First-principles data

ordered Sc0.25Al0.75N [Pm-3m, #221] / DFT (r2SCAN) / a-axis length 4.188 Å / crystal density 4.112 g cm⁻³ / mean distance to the closest neighbouring atom 2.094 Å